Simulation summary

| formula | symmetry | method | calculated smallest vertical gap relative to the band gap Eg, both from DD-RSH-CAM [eV] |
|---|---|---|---|
| BaBi2O4 | C2/m, monoclinic | DD-RSH-CAM with spin-orbit coupling | 0.08 |
| Cs2HfW3O12 | R-3m | DD-RSH-CAM with spin-orbit coupling | 0.27 |
| Ca2CdAs2 | Cmc2_1, orthorhombic | DD-RSH-CAM with spin-orbit coupling | 0.00 |
| Zn4BeS5 | I-4 | DD-RSH-CAM with spin-orbit coupling | 0.00 |
| ordered CdSe0.75S0.25 | Pmn2_1, orthorhombic | DD-RSH-CAM with spin-orbit coupling | 0.00 |
| NaAlO2 | Pna21 | DD-RSH-CAM | 0.06 |
| cubic ZrO2 | - | DD-RSH-CAM with spin-orbit coupling | 0.34 |
| ordered CdTe0.5Se0.5 | P-4m2, tetragonal | DD-RSH-CAM with spin-orbit coupling | 0.00 |
| ZnHfN2 | P3m1, trigonal | DD-RSH-CAM with spin-orbit coupling | 0.22 |
| Tl2CdTe2 | P2_1/c, monoclinic | DD-RSH-CAM with spin-orbit coupling | 0.16 |
| YS2 | C2/m, monoclinic | DD-RSH-CAM with spin-orbit coupling | 0.25 |
| Ga2Se3 | P2_1/m, monoclinic | DD-RSH-CAM with spin-orbit coupling | 0.00 |